orthorhombic lead(II) fluoride
functional: r2SCAN+rVV10
calculated density: 8.72 g/cc
energy relative to the most stable decomposition products: -187 meV per atom
cohesive energy of the solid: 4.22 eV atom⁻¹
experimental value: density 8.24 g/cm³ (α, orthorhombic), cohesive energy 244.2 kcal/mol (PbCl2 type)